Computed values

| formula | system | functional | remark | result |
|---|---|---|---|---|
| low-density a-InGaZnO$_{4}$ model with ρ = 5.53 g·cm⁻³ | In atom (bonded to 5 O; 3.28 Å from the defect) at an O vacancy with one H 2.7 Å away (charge -1; as H on metal; the missing O was bonded to 2 In and 1 Zn; the metals nearest to the vacant site are Zn at 1.7 Å, In at 1.7 Å, In at 2.3 Å, Zn at 3.2 Å and In at 3.3 Å) | HSE06 on r2SCAN geometries | such values missed their lab check, which had only other elements; a learned potential made the glass; metals trap two of the electrons, and in HSE06 such forms are almost never as stable as charge +1 | QCC C_Q for In-115 -430 MHz |
| indium zinc oxide (amorphous, 1 In per 3 Zn) | In atom (bonded to 6 O; 3.49 Å from the defect) at interstitial H (charge -1; as H on metal; nearest metals Zn at 1.7 Å, Zn at 1.8 Å, Zn at 2.4 Å, Zn at 3.0 Å and Zn at 3.3 Å) | LAK on r2SCAN geometries | such values missed their lab check, which had only other elements; a learned potential made the glass; it may ionize in a larger cell; usually not the lowest form at this charge; the sign means little, as η is near 1 | QCC C_Q for In-115 334 MHz |
| indium zinc oxide (amorphous, 2 In per 1 Zn) | In atom (bonded to 6 O at 2.09 to 2.34 Å), pristine, quenched model 6 | DFT-r2SCAN | such values missed their lab check, which had only other elements; a learned potential made the glass | QCC C_Q for In-115 -147 MHz; asymmetry parameter η of the electric field gradient tensor 0.53 |
| indium zinc oxide (amorphous, 5 In per 1 Zn) | In atom (bonded to 5 O at 2.05 to 2.20 Å), pristine, quenched model 3 | DFT-r2SCAN | such values missed their lab check, which had only other elements; a learned potential made the glass; the sign means little, as η is near 1 | QCC C_Q for In-115 -156 MHz; asymmetry parameter η of the electric field gradient tensor 0.98 |
| indium gallium oxide (amorphous, 3 In per 1 Ga) | In atom (bonded to 6 O at 2.15 to 2.21 Å), pristine, quenched model 8 | HSE06 on r2SCAN geometries | such values missed their lab check, which had only other elements; a learned potential made the glass; the sign means little, as η is near 1 | QCC C_Q for In-115 111 MHz |
| amorphous multicomponent oxide with In, Ga and Zn cations in a mole ratio of 2:3:1 | In atom (neighbours O at 2.05, 2.07, 2.09 and 2.11 Å; nearest metal Zn at 2.83 Å; 2.69 Å from the defect) at interstitial H (charge +1; as a hydroxyl; nearest metals Ga at 2.3 Å, In at 2.6 Å, In at 2.7 Å, In at 2.9 Å and In at 2.9 Å) | HSE06 on r2SCAN geometries | such values missed their lab check, which had only other elements; a learned potential made the glass | QCC C_Q for In-115 -234 MHz; asymmetry parameter η of the electric field gradient tensor 0.56 |
| amorphous multicomponent oxide with In, Ga and Zn cations in a mole ratio of 1:2:1 | In atom (bonded to 5 O at 2.07 to 2.19 Å), pristine, quenched model 7 | DFT-r2SCAN | such values missed their lab check, which had only other elements; a learned potential made the glass; the sign means little, as η is near 1 | QCC C_Q for In-115 262 MHz; asymmetry parameter η of the electric field gradient tensor 1 |
| amorphous multicomponent oxide with In, Ga and Zn cations in a mole ratio of 3:1:1 | In atom (with a share of the trapped electrons; neighbours O at 2.05, 2.14, 2.26 and 2.26 Å; nearest metal In at 3.01 Å; 1.89 Å from the defect) at an O vacancy (charge 0; the missing O was bonded to 3 In; nearest metals In at 1.7 Å, In at 1.9 Å, In at 2.0 Å, In at 3.6 Å and Zn at 3.7 Å) | DFT-r2SCAN | such values missed their lab check, which had only other elements; a learned potential made the glass | QCC C_Q for In-115 -176 MHz; asymmetry parameter η of the electric field gradient tensor 0.32 |
| amorphous In-Zn oxide (In:Zn = 1:2) | In atom (neighbours O at 2.08, 2.10, 2.12, 2.14 and 2.35 Å; nearest metal Zn at 3.00 Å; 2.36 Å from the defect) at an O vacancy (charge +2; the missing O was bonded to 2 In and 2 Zn; nearest metals In at 2.4 Å, Zn at 2.5 Å, Zn at 2.7 Å, In at 2.8 Å and Zn at 2.9 Å) | DFT-r2SCAN | such values missed their lab check, which had only other elements; a learned potential made the glass; includes a lasting rearrangement of the glass | QCC C_Q for In-115 147 MHz; asymmetry parameter η of the electric field gradient tensor 0.78 |
| amorphous multicomponent oxide with In, Ga and Zn cations in a mole ratio of 2:1:3 | In atom (with a share of the trapped electrons; neighbours O at 2.09, 2.11, 2.17, 2.29 and 2.49 Å; nearest metal In at 2.72 Å; 2.26 Å from the defect) at an O vacancy holding one H (charge -1; as H on metal; the missing O was bonded to 2 In and 2 Zn; nearest metals In at 1.4 Å, In at 2.3 Å, Zn at 2.4 Å, Zn at 3.1 Å and Zn at 3.1 Å) | DFT-r2SCAN | such values missed their lab check, which had only other elements; a learned potential made the glass; it may ionize in a larger cell; metals trap two of the electrons, and in HSE06 such forms are almost never as stable as charge +1; the sign means little, as η is near 1 | QCC C_Q for In-115 174 MHz; asymmetry parameter η of the electric field gradient tensor 0.87 |
| amorphous multicomponent oxide with In, Ga and Zn cations in a mole ratio of 3:1:2 | In atom (bonded to 6 O; 2.63 Å from the defect) at interstitial H (charge -1; as a hydroxyl; nearest metals Ga at 2.3 Å, Zn at 2.5 Å, In at 2.6 Å, In at 2.8 Å and Zn at 2.8 Å) | DFT-r2SCAN | such values missed their lab check, which had only other elements; a learned potential made the glass; it may ionize in a larger cell; metals trap two of the electrons, and in HSE06 such forms are almost never as stable as charge +1 | QCC C_Q for In-115 -146 MHz; asymmetry parameter η of the electric field gradient tensor 0.69 |
| amorphous multicomponent oxide with In, Ga and Zn cations in a mole ratio of 4:1:1 | In atom (bonded to 6 O; 2.82 Å from the defect) at interstitial H (charge +1; as a hydroxyl; nearest metals Zn at 2.4 Å, Ga at 2.5 Å, In at 2.6 Å, In at 2.8 Å and In at 2.9 Å) | DFT-r2SCAN | such values missed their lab check, which had only other elements; a learned potential made the glass; the sign means little, as η is near 1 | QCC C_Q for In-115 144 MHz; asymmetry parameter η of the electric field gradient tensor 1 |